DFT results

crystal, symmetry, case, functional, remark, isotropic component of the germanium-73 hyperfine tensor [MHz], uniaxial part (A∥ − A_iso)/2 of the Ge-73 hyperfine tensor [MHz]
Ge-I, -, "Cd on a lattice site (Cd(Ge)), at the measured lattice, charge 0, spin 1, about C3v symmetry, nucleus: Ge with 3 Ge at 2.43 Å and 1 Cd at 2.51 Å, 4.17 Å from the atom with the most spin", DFT-HSE06, "probably depends on the cell's size; sensitive to the k-mesh; rough, as it's sensitive to the k-mesh; the isotropic part lacks core polarization", 4.19, 0.18
quartz-type GeO2, -, "substitutional Ti on the Ge site (Ti(Ge)), charge +1, spin 1/2, about C1 symmetry, nucleus: Ge with 4 O at 1.73 to 1.76 Å, 4.22 Å from the atom with the most spin", DFT-HSE06, "a lower, rearranged state exists; the isotropic part lacks core polarization", 1.62, -0.04
zinc-blende Si0.5Ge0.5, F-43m, "substitutional Zn on the Si site (Zn(Si)), an ordered alloy, charge -1, spin 1/2, about Cs symmetry, nucleus: Ge with 4 Si at 2.40 to 2.41 Å, 3.89 Å from the atom with the most spin", DD-PBE0 on HSE06 geometries, probably depends on the cell's size; the isotropic part lacks core polarization, -2.90, -1.71